Calculated properties

Crystal	Case	Theory	Remark	Result
loss of one Cl atom from adsorbed Al(CH3)Cl to the surface, forming Al(CH3)* and Cl*, on Al-terminated RuAl(100)	-	r2SCAN+rVV10//rev-vdW-DF2	the same calculation in rev-vdW-DF2 missed its lab check	activation energy from the adsorbed reactant 0.73 eV
gaseous PO(OMe)	name: methoxooxophosphorus	PBE0-D3(BJ)//ωB97X-D3(BJ)	not checked against measurements	vertical ionization energy 10.68 eV; adiabatic ionisation potential (AIP) 10.34 eV; electron affinity E(optimized neutral) − E(optimized anion) 0.39 eV; anion vertical electron detachment energy (VEDE) 0.84 eV
amorphous InGaZnO4 of low density (5.24 g/cm³)	O atom (neighbours In at 2.09 Å (which has 4 O), In at 2.20 Å (6 O), In at 2.28 Å (5 O), In at 2.33 Å (6 O); 3.49 Å from the defect) at an O vacancy (charge +1; the missing O was bonded to 1 In, 1 Ga and 1 Zn; nearest metals Ga at 1.7 Å, In at 2.2 Å, Zn at 3.0 Å, Zn at 3.4 Å and Zn at 3.8 Å)	LAK on r2SCAN geometries	a learned potential made the glass; this form is never the stable one in HSE06	integrated s spin density within the atom's PAW sphere 0.003 electrons; p component of the local spin magnetization in the PAW sphere 0.059 electrons
a free-standing (010) film of 2 cation layers cut from polar orthorhombic (Pca21) ZrO2	polar axis c, bare	r2SCAN on r2SCAN+rVV10 geometries	not checked against measurements; the film left that phase as it relaxed, and what it became depends on the search	surface excess energy per unit area relative to the parent crystal, averaged over both sides 1.315 J/m^2; excess energy over the monoclinic bulk crystal (space group P21/c) 1149.9 meV per cation; absolute vacuum-level difference between the two surfaces 0.00 eV